Computed values

amorphous In-Ga-O with In:Ga = 1:1, metal atom (of those within 4 Å) whose 1s level changes most at interstitial H (charge +1) / LAK on r2SCAN geometries (remark: such values missed their lab check; a learned potential made the glass; some sites include a lasting rearrangement of the glass) / size of the quadrupole coupling C_Q of ⁷¹Ga (mean over 13 sites where that is Ga) 17.3 MHz / size of the quadrupole coupling C_Q of ⁷¹Ga (lowest of 13 sites where that is Ga) 7.1 MHz / size of the quadrupole coupling C_Q of ⁷¹Ga (highest of 13 sites where that is Ga) 30.0 MHz / scatter (1σ) of the size of the quadrupole coupling C_Q of ⁷¹Ga (over 13 sites where that is Ga) 6.3 MHz / size of the quadrupole coupling C_Q of ⁷¹Ga (mean over the 8 sites where it's bonded to 4 O) 17.1 MHz / size of the quadrupole coupling C_Q of ⁷¹Ga (mean over the 5 sites where it's bonded to 5 O) 17.5 MHz
amorphous indium gallium zinc oxide with an atomic ratio of In:Ga:Zn = 2:1:3, metal atom (of those within 4 Å) whose 1s level changes most at interstitial H (charge +1) / DFT-r2SCAN (remark: such values missed their lab check; a learned potential made the glass; some sites include a lasting rearrangement of the glass) / size of the quadrupole coupling C_Q of ⁷¹Ga (mean over 4 sites where that is Ga) 24.9 MHz / size of the quadrupole coupling C_Q of ⁷¹Ga (lowest of 4 sites where that is Ga) 20.2 MHz / size of the quadrupole coupling C_Q of ⁷¹Ga (highest of 4 sites where that is Ga) 26.9 MHz / scatter (1σ) of the size of the quadrupole coupling C_Q of ⁷¹Ga (over 4 sites where that is Ga) 3.1 MHz
amorphous indium gallium zinc oxide with an atomic ratio of In:Ga:Zn = 1:2:1, nearest metal to an H on metal at an O vacancy holding one H (charge +1) / DFT-r2SCAN (remark: such values missed their lab check; a learned potential made the glass; some sites include a lasting rearrangement of the glass) / size of the quadrupole coupling C_Q of ⁷¹Ga (highest of 18 sites where that is Ga) 32.7 MHz / scatter (1σ) of the size of the quadrupole coupling C_Q of ⁷¹Ga (over 18 sites where that is Ga) 8.4 MHz / size of the quadrupole coupling C_Q of ⁷¹Ga (mean over the 15 sites where it's bonded to 3 O and 1 H) 21.3 MHz / size of the quadrupole coupling C_Q of ⁷¹Ga (mean over the 3 sites where it's bonded to 4 O and 1 H) 18.3 MHz
amorphous In-Ga-O with In:Ga = 1:5, nearest metal to an H on metal at an O vacancy holding one H (charge -1; with two electrons trapped on metals) / LAK on r2SCAN geometries (remark: such values missed their lab check; a learned potential made the glass; some sites may ionize in a larger cell; some sites include a lasting rearrangement of the glass; most sites are probably less stable than at charge +1) / size of the quadrupole coupling C_Q of ⁷¹Ga (mean over 22 sites where that is Ga) 21.3 MHz / size of the quadrupole coupling C_Q of ⁷¹Ga (lowest of 22 sites where that is Ga) 7.8 MHz / size of the quadrupole coupling C_Q of ⁷¹Ga (highest of 22 sites where that is Ga) 38.0 MHz / scatter (1σ) of the size of the quadrupole coupling C_Q of ⁷¹Ga (over 22 sites where that is Ga) 7.8 MHz / size of the quadrupole coupling C_Q of ⁷¹Ga (mean over the 11 sites where it's bonded to 3 O and 1 H) 21.9 MHz / size of the quadrupole coupling C_Q of ⁷¹Ga (mean over the 10 sites where it's bonded to 4 O and 1 H) 19.4 MHz
amorphous Ga2O3, nearest metal to an H on metal at interstitial H (charge -1) / HSE06 on r2SCAN geometries (remark: such values missed their lab check; a learned potential made the glass; some sites aren't minima in HSE06; some sites include a lasting rearrangement of the glass; most sites probably have a lower form) / size of the quadrupole coupling C_Q of ⁷¹Ga (mean over the 3 sites where it's bonded to 5 O and 1 H) 23.0 MHz
amorphous Ga-Zn-O with Ga:Zn = 1:5, metal with a share of the trapped electrons at an O vacancy (charge 0) / HSE06 on r2SCAN geometries (remark: such values missed their lab check; a learned potential made the glass) / size of the quadrupole coupling C_Q of ⁷¹Ga (mean over 17 sites where that is Ga) 18.6 MHz / size of the quadrupole coupling C_Q of ⁷¹Ga (lowest of 17 sites where that is Ga) 9.4 MHz / size of the quadrupole coupling C_Q of ⁷¹Ga (highest of 17 sites where that is Ga) 31.2 MHz / scatter (1σ) of the size of the quadrupole coupling C_Q of ⁷¹Ga (over 17 sites where that is Ga) 5.7 MHz
amorphous InGaZnO4, metal with a share of the trapped electrons at an O vacancy holding one H (charge -1; with two electrons trapped on metals) / LAK on r2SCAN geometries (remark: such values missed their lab check; a learned potential made the glass; some sites may ionize in a larger cell; some sites aren't minima in HSE06; some sites include a lasting rearrangement of the glass; most sites are probably less stable than at charge +1) / size of the quadrupole coupling C_Q of ⁷¹Ga (mean over 36 sites where that is Ga) 22.0 MHz / size of the quadrupole coupling C_Q of ⁷¹Ga (lowest of 36 sites where that is Ga) 10.9 MHz / size of the quadrupole coupling C_Q of ⁷¹Ga (highest of 36 sites where that is Ga) 41.9 MHz / scatter (1σ) of the size of the quadrupole coupling C_Q of ⁷¹Ga (over 36 sites where that is Ga) 7.3 MHz
amorphous indium gallium zinc oxide with an atomic ratio of In:Ga:Zn = 10:1:1, metal with a share of the trapped electrons at an O vacancy (charge 0) / LAK on r2SCAN geometries (remark: such values missed their lab check; a learned potential made the glass; some sites may ionize in a larger cell; some sites aren't minima in HSE06; some sites include a lasting rearrangement of the glass) / size of the quadrupole coupling C_Q of ⁷¹Ga (mean over 7 sites where that is Ga) 14.6 MHz / size of the quadrupole coupling C_Q of ⁷¹Ga (lowest of 7 sites where that is Ga) 8.0 MHz / size of the quadrupole coupling C_Q of ⁷¹Ga (highest of 7 sites where that is Ga) 19.3 MHz / scatter (1σ) of the size of the quadrupole coupling C_Q of ⁷¹Ga (over 7 sites where that is Ga) 4.4 MHz